formula  system  functional  remark  r(Cl-Hf) [Å]  height above the topmost non-hydrogen atom of the adsorbate-free surface [Å]
Al₂O₃(0001) (α phase, hydroxylated, terminal OH: 5.1 nm⁻², bridging OH: 5.1 nm⁻²)  Cl atom (bonded to Hf; one of 2 alike) of intact adsorbed HfCl4, θ = 0.73 nm⁻²  r2SCAN+rVV10  a bond of the surface opens  2.36  2.9